DFT results

Al2SSe, 2D form; DFT-PBEsol (remark: doubtful); E_vac − E_CBM: 4.04 eV
indium monoselenide, 2D form; DFT-HSE06; E_vac − E_CBM: 4.26 eV
molybdenum disulfide, 2D form; AM05; E_vac − E_CBM: 4.05 eV
MoS4W, 2D form, under an in-plane biaxial strain of +2.25%; DFT-HSE06; E_vac − E_CBM: 4.30 eV
GeBiSbTe4, sheet, +1.5% uniaxial strain along a shortest lattice vector; DFT-r2SCAN (remark: doubtful: the k-points may have missed a band edge, or a crossing of bands); E_vac − E_CBM: 4.30 eV
SnGeSe2, sheet, +4% biaxial strain in its plane; rev-vdW-DF2 (remark: doubtful); E_vac − E_CBM: 4.01 eV
W2S3Se, sheet; DFT-PBEsol (remark: doubtful); E_vac − E_CBM: 3.53 eV
GeSe4Sn, 2D form; SCAN; E_vac − E_CBM: 5.55 eV
Sn3V2O8, sheet, +1.2% biaxial strain in its plane; DFT-PBEsol; E_vac − E_CBM: 3.53 eV
HfS2Se2Zr, 2D form; WC; E_vac − E_CBM: 5.34 eV
CuInSe2, sheet; DFT-PBEsol; E_vac − E_CBM: 4.32 eV
indium monosulfide, 2D form; DFT-HSE06; E_vac − E_CBM: 4.28 eV